dissociative ionization of gas-phase GaH₂(NH₃) by electron impact to give GaH(NH₃)⁺ + H + 2e⁻
functional: ωB97M-V//ωB97X-D3(BJ)
remark: not checked against measurements
thermodynamic threshold energy at 0 K: 8.93 eV

amorphous In-Zn oxide (In:Zn = 1:3), random O atom, defect-free
functional: LAK with a full core hole on r²SCAN geometries
remark: such values missed their lab check; a learned potential made the glass
onset energy E_onset of the O K absorption edge at 0.25 Mb (average of 32 site values, 1 eV broadening, calibrated against the measured ZnO peak): 531.81 eV
lowest site-resolved O K-edge NEXAFS onset (32 sites, threshold of 0.25 Mb, spectra broadened by 1 eV and calibrated to the experimental peak of ZnO): 531.10 eV
maximum O K-edge absorption onset over 32 sites (cross-section threshold 0.25 Mb, 1 eV broadening, calibrated to the measured ZnO peak): 532.42 eV
spread (1 s.d.) of the X-ray absorption onset at the oxygen K edge among 32 sites: 0.30 eV
onset energy of oxygen K-shell absorption (0.25 Mb crossing, 1 eV spectral broadening, calibrated with the measured ZnO peak, average of the 6 atoms with bonds to 2 In and 2 Zn): 531.82 eV
onset energy of oxygen K-shell absorption (0.25 Mb crossing, 1 eV spectral broadening, calibrated with the measured ZnO peak, average of the 3 atoms with bonds to 3 In and 1 Zn): 531.71 eV